DFT results

Fe3Ni(010) surface (space group No. 65), slab thickness = 3.9 Å
functional: DFT (PBEsol)
work function: 4.90 eV